According to DFT-HSE06, interstitial Ni in α-Al2O3 [R-3c] (charge +1, spin 1/2, about Ci symmetry, nucleus: Ni with 6 O at 2.01 to 2.13 Å and 2 Al at 2.18 Å, part of the defect and with the most spin) (remark: transition-metal guests' couplings missed their lab check; the orbital term is left out, and may be large) has a dipolar hyperfine parameter T for ⁶¹Ni (A∥ = A_iso + 2T) of 91.8 MHz.